Computed values

cobalt disilicide in #225, additional atom of tin, having replaced one Si by kick-out, that Si pushed off its site / r²SCAN / defect relaxation volume (192-site supercell): 22.9 Å3 / shortest defect–Co distance: 2.41 Å / Bader charge of the Sn defect atom: 0.53 e
monoclinic HfO2 in P21/c, C on O's site next to La on Hf's site, on the O site with 3 Hf neighbours at a mean 2.08 Å, net spin 2 μB at charge +1 and 1 μB at charge 0, in a metastable form at charge 0 / HSE (remark: it has rearranged away from the named sites; one charge is never the lowest (negative U); the host also self-traps holes; such values missed their lab check) / free-to-bound emission linewidth at 0 K (hole capture in charge state 0): 0.53 eV
gas-to-solid reaction forming one MoSi2(s) from Mo(PF3)6(g) and 4 SiH2I2(g), with 2 SiI4(g), 6 PF3(g) and 4 H2(g) as by-products / ωB97M(2) with measured sublimation enthalpies and rev-vdW-DF2's formation energy of the solid (remark: the same calculation in ωB97M-V missed its lab check) / ΔH(298 K) of reaction: 1.26 eV
indium-doped ZnTe (F-43m) with a dopant concentration of 2.8×10²⁰ atoms/cm³ (1.56% of the zinc replaced), neutral dopants in a periodic supercell, lattice constants fixed at the undoped r2SCAN+rVV10 values, without SOC / LAK on r2SCAN geometries (remark: not checked against measurements) / CBM weight on In: 8.2 % / minority-spin CBM minus majority-spin CBM: -0.077 eV